Simulation summary

K2PbSb2 [Ibam] by PET-OMat-S (machine-learned potential) -> volume 43 Å³/atom
monoclinic BiTeS [C2/m] by PET-OMAD-S (machine-learned potential) -> volume 30 Å³/atom
tetragonal Li$_{2}$GeN$_{2}$ [I4/mmm] by DFT (r2SCAN) -> volume 15 Å³/atom
antiperovskite SnY$_{3}$C by DFT (r2SCAN) -> volume 23 Å³/atom